Simulation summary

Calculations on Sc2PdSi3 (space group Fmmm) with r²SCAN yield a magnetic moment of 0.00 μB/atom. With r²SCAN, we obtain for LaRuIrB2 (space group F222) a compression modulus of 188 GPa. With r2SCANh, we obtain for LuO(NO3) (space group I-4) a calculated smallest valence-to-conduction band separation at the same k-point of 4.23 eV, a mass density of 3.92 g/cm³ and an energy relative to the most stable decomposition products of 143 meV/atom. Calculations on BN (space group P6_3/mmc) with HSE yield a ΔH_f of -1.33 eV per atom. When BN (hexagonal, P63/mmc) is measured, the formation enthalpy is -60.2 kcal/mol (298 K, fluorine combustion calorimetry).